[PBEsol on r2SCAN+rVV10 geometries] a shorted capacitor of polar (Pca21) Hf0.5Zr0.5O2 (001) between W(110) electrodes, 8 cation planes thick, ordered alloy, bcc W strained to fit the film, abrupt single-domain model, polarization counted from cubic fluorite, with Mo in place of all the outermost cations and 1 O added for each outermost cation at its top interface, polarized away from the top interface (remark: not checked against measurements; sensitive to spin): out-of-plane electric field in the film (negative if it opposes the polarization) = -0.9 MV/cm
[r2SCAN+rVV10] wurtzite Al0.67Sc0.33N(0001) capacitor with short-circuited Mo(110) electrodes, 8 cation planes thick, ordered alloy with zigzag chains of the rarer cation, bcc Mo strained to fit the film, single domain, with In in place of all the outermost cations at its top interface, polarized toward the top interface (remark: not checked against measurements; an interface reacted): out-of-plane electric field in the film (negative if it opposes the polarization) = 1.3 MV/cm
[TASK on r2SCAN+rVV10 geometries] zero-bias MIM junction of FE HfO2(001) (Pca2_1) with Zr(0001) on both sides, 8 cation layers thick, hcp Zr strained to match the film, abrupt interfaces, single domain, polarization relative to cubic fluorite (remark: not checked against measurements; the electrode is strained by up to 7.1%; an electrode reconstructed): out-of-plane electric field in the film (negative if it opposes the polarization) = 1.0 MV/cm
[RPBE on r2SCAN+rVV10 geometries] zero-bias junction of FE Hf0.5Zr0.5O2(001) (Pca2_1) with O-terminated RuO2(100) on both sides, 8 cation planes thick, ordered alloy, rutile RuO2 strained to fit the film, abrupt single-domain model, polarization counted from cubic fluorite, with 1/2 O removed and 1/2 N added for each outermost cation at its top interface, polarized away from the top interface (remark: not checked against measurements; an electrode reconstructed; sensitive to spin): out-of-plane electric field in the film (negative if it opposes the polarization) = -5.0 MV/cm
[r2SCAN+rVV10] FE Hf0.5Zr0.5O2(001) (Pca2_1) between (001)-oriented iridium plates with no voltage across them, tFE = 8 cation layers, ordered alloy, Ir (FCC) strained to match the FE, single domain, abrupt metal/FE interfaces, P = 0 for cubic fluorite (remark: not checked against measurements; the electrode is strained by up to 7.4%; an electrode reconstructed): out-of-plane electric field in the film (negative if it opposes the polarization) = 4.7 MV/cm
[TASK on r2SCAN+rVV10 geometries] shorted metal/Al0.75Y0.25N/metal structure ((0001)-oriented wurtzite film, Hf(0001) electrodes), 8-cation-layer film, minority cations ordered in zigzag chains, hcp-Hf electrodes strained to the film lattice, monodomain (remark: not checked against measurements; the electrode is strained by up to 5.0%; an interface reacted): out-of-plane electric field in the film (negative if it opposes the polarization) = 2.9 MV/cm
[LDA on r2SCAN+rVV10 geometries] zero-bias MIM junction of FE Hf0.5Zr0.5O2(001) (Pca2_1) with Re(0001) on both sides, ordered alloy, 8 cation layers thick, Re (hcp) strained to the film's in-plane lattice, single-domain state, abrupt interfaces, polarization zero at cubic fluorite (remark: not checked against measurements; the electrode is strained by up to 5.5%): out-of-plane electric field in the film (negative if it opposes the polarization) = 4.7 MV/cm
[r2SCAN+rVV10] RuAl/Hf0.5Zr0.5O2/RuAl capacitor (polar Pca2_1 (001) film, (110) electrodes, short-circuited), 8 cation planes thick, ordered alloy, CsCl-type RuAl strained to fit the film, abrupt single-domain model, polarization counted from cubic fluorite, with 1 O removed for each outermost cation at its top interface, polarized away from the top interface (remark: not checked against measurements): out-of-plane electric field in the film (negative if it opposes the polarization) = 1.5 MV/cm
[r2SCAN+rVV10] short-circuited MIM structure (insulator: wurtzite Al0.86Sc0.14N(0001), electrodes: WSi2(110)), 8 cation planes thick, ordered alloy with zigzag chains of the rarer cation, tetragonal WSi2 strained to fit the film, abrupt single-domain model (remark: not checked against measurements; the electrode is strained by up to 7.7%; an electrode reconstructed): out-of-plane electric field in the film (negative if it opposes the polarization) = 2.4 MV/cm
[r2SCAN+rVV10] zero-bias junction of FE Hf0.5Zr0.5O2(001) (Pca2_1) with Ta-terminated TaN(111) on both sides, 8 cation planes thick, ordered alloy, rock-salt TaN strained to fit the film, abrupt single-domain model, polarization counted from cubic fluorite, with 1 O added for each outermost cation at its top interface, polarized toward the top interface (remark: not checked against measurements; an electrode reconstructed): out-of-plane electric field in the film (negative if it opposes the polarization) = -1.8 MV/cm
[RPBE on r2SCAN+rVV10 geometries] zero-bias junction of FE Hf0.5Zr0.5O2(001) (Pca2_1) with W-terminated WN(0001) on both sides, tFE = 8 cation layers, ordered alloy, WN (NiAs type) strained to match the FE, single domain, abrupt electrode/FE interfaces, P = 0 for cubic fluorite (remark: not checked against measurements; the electrode is strained by up to 7.2%; sensitive to spin): out-of-plane electric field in the film (negative if it opposes the polarization) = 0.9 MV/cm
[LDA on r2SCAN+rVV10 geometries] shorted metal/Al0.86B0.14N/metal structure ((0001)-oriented wurtzite film, Ru(0001) electrodes), 8-cation-layer film, minority cations ordered in zigzag chains, hcp-Ru electrodes strained to the film lattice, monodomain (remark: not checked against measurements; an interface reacted): out-of-plane electric field in the film (negative if it opposes the polarization) = 3.6 MV/cm